At the r2SCAN meta-GGA level, WRe14Ru (P-6m2) shows a net spin moment of 0.00 μB/atom.
According to r2SCAN+rVV10, Hg2Se5 (C2, No. 5) has a net spin moment of 0.00 μB/atom.
At the r2SCAN+rVV10 level, Ag2CuAsSe2S2 (Pmn21, No. 31) shows a net spin moment of 0.00 μB/atom.
According to HSEsol, BaWNF5 (P21, No. 4) has a net spin moment of 0.00 μB/atom.